SnSi9 (I-4) / r2SCAN meta-GGA / cell parameter a: 8.761 angstrom / lattice parameter c: 5.548 angstrom